{"formula": "Ru", "sg": "P63/mmc", "case": "ordered alloy with Nb on 1 of 16 Ru sites, neutral Ru15Nb cell of symmetry P-6m2, in tension along [0001], other stresses relaxed", "xc": "r2SCAN meta-GGA", "spacing of the Ru-Ru neighbours stretched most by the load at 10% strain in tension [Å]": 2.860, "spacing of the Ru-Ru neighbours stretched most by the load at 11.1% strain in tension [Å]": 2.936, "spacing of the Ru-Ru neighbours stretched most by the load at 12.5% strain in tension [Å]": 3.018, "spacing of the Ru-Ru neighbours stretched most by the load at 15% strain in tension [Å]": 3.137}